harmonic transition-state theory on r2SCAN+rVV10//rev-vdW-DF2 predicts that the dissociation of adsorbed IrF into adsorbed Ir and F on Ir(111) with 16.5 preadsorbed Si atoms per nm² (surface cell area 1.03 nm²) (remark: the same calculation in rev-vdW-DF2 missed its lab check on clean surfaces' barriers; the surface itself rearranges; the layer rearranges into a lower form than its reference; the layer has a lower arrangement that the search missed; the barrier may be far too high, as the path may not begin at the reactant's lowest pose; counts from the reactant's rearranged layer; the top may be too high, as its layer is in a higher form than the reactant's; the layer is metastable) has a log10 of the forward rate constant in s⁻¹ (200 °C) of 5.4, a log10 of the forward rate constant in s⁻¹ (300 °C) of 6.6 and a log10 of the forward rate constant in s⁻¹ (400 °C) of 7.5. harmonic transition-state theory on rev-vdW-DF2 gives the elementary step CH3N(CH3)CHCN(CH3)CH3* + O* → CH3N(CH2)CHCN(CH3)CH3* + OH* on Co(0001) (remark: this method missed its lab check on barriers) a log10 of the forward rate constant in s⁻¹ (200 °C, per site at unit coverages) of 0.6, a log10 of the forward rate constant in s⁻¹ (300 °C, per site at unit coverages) of 2.7, a log10 of the forward rate constant in s⁻¹ (400 °C, per site at unit coverages) of 4.2 and a log10 of the backward rate constant in s⁻¹ (300 °C, per site at unit coverages) of 3.2. harmonic transition-state theory on RPBE//rev-vdW-DF2 predicts that SiFCH3* → SiCH3* + F* on the Si-terminated tetragonal WSi2(112) surface (remark: the surface itself rearranges) has a log10 of the forward rate constant in s⁻¹ (200 °C) of 5.4, a log10 of the forward rate constant in s⁻¹ (300 °C) of 6.6 and a log10 of the forward rate constant in s⁻¹ (400 °C) of 7.5. harmonic transition-state theory on optB88-vdW//rev-vdW-DF2 gives *CH2NH → *CH2N + *H over Ru(0001) (remark: the same calculation in rev-vdW-DF2 missed its lab check on barriers) a log10 of the forward rate constant in s⁻¹ (200 °C) of 6.2, a log10 of the forward rate constant in s⁻¹ (300 °C) of 7.4, a log10 of the forward rate constant in s⁻¹ (400 °C) of 8.3, a log10 of the backward rate constant in s⁻¹ (300 °C, per site at unit coverages) of 1.1 and a log10 of the reaction probability per collision from the gas (300 °C) of 0.0. harmonic transition-state theory on r2SCAN+rVV10//rev-vdW-DF2 gives CCHCHCCHC(a) → CHCCHCHC(a) + C(a) on Rh(111) precovered with 6.0 × 10¹⁴ O atoms/cm² (surface cell area 1.01 nm²) (remark: the same calculation in rev-vdW-DF2 missed its lab check on clean surfaces' barriers; the layer rearranges into a higher form than its reference, and a lower one may exist; the slab's lower magnetic state isn't used) a log10 of the forward rate constant in s⁻¹ (200 °C) of -1.5, a log10 of the forward rate constant in s⁻¹ (300 °C) of 1.0, a log10 of the forward rate constant in s⁻¹ (400 °C) of 2.8 and a log10 of the backward rate constant in s⁻¹ (300 °C, per site at unit coverages) of 2.7. harmonic transition-state theory on optB88-vdW//rev-vdW-DF2 predicts that the reaction between surface-bound AlBr and H that leaves Al and HBr adsorbed on the (321) plane of molybdenum (remark: the same calculation in rev-vdW-DF2 missed its lab check on barriers; only an estimate, as no saddle converged) has a log10 of the forward rate constant in s⁻¹ (200 °C, per site at unit coverages) of -11.6, a log10 of the forward rate constant in s⁻¹ (300 °C, per site at unit coverages) of -7.2, a log10 of the forward rate constant in s⁻¹ (400 °C, per site at unit coverages) of -4.1 and a log10 of the backward rate constant in s⁻¹ (300 °C, per site at unit coverages) of 12.7. harmonic transition-state theory on optB88-vdW//rev-vdW-DF2 gives the reaction CNH2* → NH2* + C* on Si-terminated Mo3Si(110) (remark: the same calculation in rev-vdW-DF2 missed its lab check on barriers) a log10 of the forward rate constant in s⁻¹ (200 °C) of 1.1, a log10 of the forward rate constant in s⁻¹ (300 °C) of 3.3, a log10 of the forward rate constant in s⁻¹ (400 °C) of 4.8 and a log10 of the backward rate constant in s⁻¹ (300 °C, per site at unit coverages) of 3.1. harmonic transition-state theory on optB88-vdW//rev-vdW-DF2 predicts that the loss of one H atom from adsorbed CH3CH(CH3)NCH2 to the Ni/Si-terminated NiSi(111) surface, leaving CH3CH(CH3)NCH* and H* (remark: the same calculation in rev-vdW-DF2 missed its lab check on barriers) has a log10 of the forward rate constant in s⁻¹ (200 °C) of 6.2, a log10 of the forward rate constant in s⁻¹ (300 °C) of 7.5, a log10 of the forward rate constant in s⁻¹ (400 °C) of 8.4, a log10 of the backward rate constant in s⁻¹ (300 °C, per site at unit coverages) of 6.8 and a log10 of the reaction probability per collision from the gas (300 °C) of 0.0.